First-principles data

Crystal	Symmetry	Case	Functional	Work function [eV]
zirconium gallium oxide (Zr3GaO)	Cmcm, no. 63	(130) surface, outermost layer Ga, subsurface Zr	r²SCAN	3.76
β-ditantalum nitride	-	(11-21) surface, outermost layer N, subsurface 3 Ta	r²SCAN	4.10